cubic Ba6ZrO8 (Fm-3m) by r2SCAN+rVV10 => density ρ 5.61 g cm⁻³, E_hull (compound itself excluded from the hull) 70 meV atom⁻¹, cohesive energy Ec 5.86 eV per atom